Simulation summary

| Crystal | System | Theory | Remark | Result |
|---|---|---|---|---|
| a Si dangling bond (backed by two Ge and one Si) with added S near the interface of HfO2/SiO2 on Si0.75Ge0.25(001) strained to Si | 0.6 Å into the Si0.75Ge0.25 from interface 4, the lower (001) face of Si0.75Ge0.25 against SiO2 | HISS | one site in one model; one charge is only metastable; a lower structure may be missing; the passivant also bonds to other atoms; the same calculation in HSE06 missed its lab check | +1/-1 trap level above the Si0.75Ge0.25 valence band edge -0.01 eV; 0/-1 trap level above the Si0.75Ge0.25 valence band edge -0.38 eV |
| Si vacancy near the SiO2/Si0.75Ge0.25(001) interface (Si0.75Ge0.25 strained to Si) | 3.3 Å into the Si0.75Ge0.25 from interface 2, at a site bonded to 1 Ge + 3 Si | HSE06 | one site in one model; a metastable level; the defect moves or rebonds away from this site; a nearby site is lower; a lower state of another sort isn't counted; not converged with the cell's size; this method missed its lab check | +2/+1 trap level above the Si0.75Ge0.25 valence band edge 0.03 eV; CTL (+2/+1) depth below the Si0.75Ge0.25 CBM 0.89 eV; +2/+1 CTL referenced to the VBM of amorphous SiO2 4.43 eV; depth of the (+2/+1) defect level below the conduction band edge of amorphous SiO2 3.05 eV |
| interstitial H near the interface of Si0.75Ge0.25 strained to Si(001) | 8.3 Å into the Si0.75Ge0.25 from interface 1, bonded to 2 Si at charge +1, bonded to 1 Si at charge -1 | HSE06 | one site in one model; this method missed its lab check | +1/-1 trap level above the Si0.75Ge0.25 valence band edge 0.46 eV; CTL (+1/-1) depth below the Si0.75Ge0.25 CBM 0.45 eV; ε(+1/-1) − E_VBM, Si 0.72 eV; (+1/-1) charge transition level below the CBM of Si 0.40 eV |